Computed values

According to HSE06+D3, Mg3SbP (space group C2/m) has a magnetic moment per atom of 0.00 Bohr magnetons per atom. At the r2SCAN+rVV10 level, GeSb2Se5 (space group P-1) shows a density of 4.92 g/cc, an E_compound − E_competing phases of 47 meV per atom and a cohesive energy (E_coh) of 3.14 eV/atom.